Calculated properties

Crystal & Symmetry & Method & Remark & Energy of mixing from TiTaO4 and VTaO4 in the I41md structure [meV/atom] \\
\hline
Ta$_{2}$VTiO$_{8}$ & Imm2 & optB86b-vdW & doubtful: it includes the strain energy of another functional's geometry & -12.27 \\